Crystal  Symmetry  System  Method  Remark  Result
CNH₆F  R3m, rhombohedral  nanosheet, 3L  PBE+D3(BJ)  doubtful  ionisation energy 7.80 eV
HfZrSi₂O₈  I4̄m2, tetragonal  V_O⁰ (site 1 of 2), relative to the pure elements, supercell of 36 atoms  DFT (PBE)  -  E_form 5.64 eV
Cs4SnTe4  P-43m  -  DFT (PBE)  doubtful: it includes the strain energy of another functional's geometry  heat of formation -0.81 eV/atom
ordered PtTe₁.₇₅S₀.₂₅  P3, trigonal  Se_Te (site 2 of 3), 1 in every 21 substituted  optB88-vdW  doubtful: it includes the strain energy of another functional's geometry  substitution energy -0.03 eV
Sc₂Bi₂As₃I₃  C2/m, monoclinic  nanosheet, 2L  DFT-LDA  -  D(E) averaged from about 0.2 eV below to about 0.2 eV above EF 0.176 states/eV per atom
silicon ditelluride  P3̄m1, trigonal  nanosheet, 2L  LDA (VWN)  -  computed energy band gap 0.00 eV
orthorhombic cupric sulfide(001) surface  -  film thickness 5.5 Å  DFT (PBE)  -  electron work function 4.88 eV
Rh2Sn  Pnma  (010) surface, 4.2 Å film  r2SCAN meta-GGA  doubtful: it includes the strain energy of another functional's geometry  specific surface energy 1.59 J/m^2